1. Cs$_2$KPuO$_5$ (Immm): r2SCAN computed minimum direct energy gap 1.87 eV, computed E$_g$ (with SOC) 1.33 eV
2. LiYPt$_2$Ge$_2$ (P$\bar{3}$m1): r2SCAN formation energy -0.94 eV atom⁻¹
3. YPt3Ga2 (P63/mmc): r2SCAN free-carrier plasma frequency 5.15 eV, Fermi-surface rms average of v$_F$ 7.06 ×10⁵ m/s, electrical resistivity times electron MFP 14.5 ×10⁻¹⁶ Ω m², lowest free-carrier plasma energy 4.26 eV, max. plasma freq. 5.55 eV, resistivity × MFP along the best axis 12.9 ×10⁻¹⁶ Ω m²
4. Pt$_8$Zn$_2$Sb (C2/m): r2SCAN DOS(E$_F$) (with SOC) 0.64 per eV per atom
5. CsSrI$_3$ (cesium strontium iodide) (Cmcm): r2SCAN+rVV10 shifted to the HSE06 gap lowest photon energy with direct absorption coefficient α$_{dir}$ ≥ 1 μm⁻¹ 5.17 eV, computed blueshift of the absorption onset from the bandgap 0.40 eV, lowest photon energy with direct absorption coefficient α$_{dir}$ ≥ 10 μm⁻¹ 5.66 eV, linear absorption coefficient (direct transitions, 589 nm) 0.00 per μm, ideal solar conversion efficiency of a 0.5 micron thick PV cell without phonon-assisted absorption 0.0 %
6. Hf$_3$Zr$_6$N (Cmc2$_1$): r2SCAN computed E$_g$ (with SOC) 0.00 eV
7. Y$_2$AgNpO$_8$ (C2/m): r2SCAN (remark: Its Ag is formally divalent, but has no moment here. Opposed spins weren't tried, and may lie lower and have a far wider gap, so this state and its values may be false) computed direct band gap with SOC 0.91 eV
8. Cr$_2$CoPd$_9$ (P4/mmm): r2SCAN Cr 3d contribution to N(E$_F$) in states per eV per Cr atom 1.36, Co 3d contribution to N(E$_F$) in states per eV per Co atom 1.66, Pd 4d contribution to N(E$_F$) in states per eV per Pd atom 1.05